ReRbCl6 (R-3), -1% (10-10) biaxial strain; DFT (PBEsol); volume: 26 Å³/atom
RuTi5 (Cmmm), under uniaxial strain of +1% in the [100] direction; r2SCAN meta-GGA (remark: without LO-TO splitting); top optical phonon: 256 cm-1
AlInSe3 (C2/m), under 1.5 GPa; r2SCAN0; computed smallest direct gap: 2.468 eV
In3Au6Nb2Ta (Cmmm); DFT (PBEsol); lowest optical phonon at the zone centre (negative if imaginary): 63.19 cm⁻¹
Ga3Ba2Si (P6/mmm), -3% (11-20) biaxial strain; optPBE-vdW; density of states within about 0.4 eV of the Fermi level: 0.498 states/eV per atom; energy relative to the unstrained cell: 16.13 meV/atom; mean in-plane stress, positive in tension: -3.180 GPa
TiCu2Se3 (C2/m); PET-OMat-S (machine-learned potential); bulk modulus: 48 GPa
Al8NiNb2 (P4/mmm); HSEsol; density of states within about 0.4 eV of the Fermi level: 0.397 states/eV per atom
La2O2Se (I4/mmm), (001) biaxial strain, ε_∥ = +1%, ε_⊥ = 0; r2SCAN meta-GGA; mean distance to the nearest neighbour: 2.594 Å; shortest distance from Se to its first shell of neighbours: 3.478 Å; longest distance from Se to its first shell of neighbours: 4.419 Å
ZrAgScS4 (Imma); PET-OMAD-S (machine-learned potential); shear modulus (Hill average): 24.52 GPa; Young's modulus (Hill average): 66.51 GPa; Poisson's ratio (Hill average): 0.356; longitudinal speed of sound in a polycrystal: 5.139 km/s; transverse speed of sound in a polycrystal: 2.429 km/s; elastic Debye temperature: 293.8 K
ZnLiCsF6 (P312); DFT (PBEsol); elastic constant C33: 29.87 GPa; elastic constant C44: 9.38 GPa; Poisson's ratio (Hill average): 0.343; longitudinal speed of sound in a polycrystal: 3.072 km/s; transverse speed of sound in a polycrystal: 1.504 km/s; elastic Debye temperature: 198.6 K
La4O2Te3S (Cm); r2SCAN meta-GGA (remark: doubtful); static permittivity: 24
pseudowollastonite-type SrSiO3, +1.6% (100) biaxial strain; DFT (PBEsol); lowest optical phonon at the zone centre (negative if imaginary): 80.84 cm⁻¹
Ca3AlGa2Si2TaO14 (C2); DFT-LDA; mean electron mass: 0.74 m_e
AgAlC4P2N2 (Cmm2); DFT (PBEsol) (remark: doubtful); mean electron mass: 1.81 m_e
Ga2NiRhLa (I-4m2); TM; density of states within about 0.2 eV of the Fermi level: 0.659 states/eV per atom
MoCr (Fd-3m), keeping the VMo lattice; WC; largest spin moment on one atom: 0.000 μB